DFT results

compound	symmetry	theory	weighted hole mobility, the mobility times the density-of-states mass to the power 3/2 [cm²/(V s)]	hole mobility in the basal plane, where the crystal is tetragonal, trigonal or hexagonal [cm²/(V s)]
Mg2ZnP2	P3m1	PBEsol, with HSE06's band energies	46	32
indium monosulfide	P6₃/mmc, no. 194	PBEsol, with HSE06's band energies	63	26
AgAl3P2Te2	P-4m2	PBEsol, with HSE06's band energies	230	61
chalcopyrite BeGeAs₂	-	PBEsol, with HSE06's band energies	200	800
chalcopyrite-type CuPN₂	-	PBEsol, with HSE06's band energies	200	12
CsErTe₂	P6₃/mmc, no. 194	PBEsol, with HSE06's band energies	70	29
Rb₂TiTeO₆	R3, no. 146	PBEsol, with HSE06's band energies	14	0.0
ScAlCO	P6₃mc, no. 186	PBEsol, with HSE06's band energies	130	77